First-principles data

[r²SCAN] fcc Cu symmetric tilt Σ5 (210)/[001] GB with Zr solute, one solute atom per 0.86 nm² (remark: this method missed its lab check): segregation energy from a substitutional site in bulk Cu (negative if bound) (most stable site) = -1.11 eV